DFT results

## rhombohedral ZnTe in No. 166
r2SCAN+rVV10 results
exfoliation energy: 15.8 meV Å⁻²
exfoliation energy: 63 meV atom⁻¹
ionisation energy of the monolayer: 5.28 eV
monolayer electron affinity χ: 3.87 eV

## defect chalcopyrite ZnIn2Te4(100) surface, top layer Te, then Te and ZnIn2, from the bulk band edges
HSE06 results
IP: 6.05 eV

## monoclinic InGa2As3 in No. 9, O on the As site, site 4a at 0.36 0.41 0.11
r2SCAN+rVV10 with HSE06 band edges results
(−1/+1) level relative to the valence band maximum: 0.66 eV
(−1/+1) level's depth below the conduction band minimum: 0.35 eV

## BaY2CoO5 in Pnma, (100) surface, ending in 2 O over Y
r2SCAN+U results
E_surf: 1.22 J m⁻²

## PrCuPb in P63/mmc, (11-24) surface, ending in PrCuPb over PrCuPb
r2SCAN results
E_surf: 0.97 J m⁻²

## triclinic Li2Ag4P6O18·2H2O(100) surface in No. 2, top layer AgO2, then H, from the bulk band edges
HSE06 results
IP: 6.97 eV

## orthorhombic YRhGa in No. 62
r2SCAN results
Rh–Ga nearest-neighbor distance: 2.60 Å
Y–Rh nearest-neighbor distance: 2.84 Å

## orthorhombic LaInO3 in Pnma, La migration by the vacancy mechanism, charge: 3, path: the easiest
HSE06 on a learned potential's paths results
activation energy for migration: 2.97 eV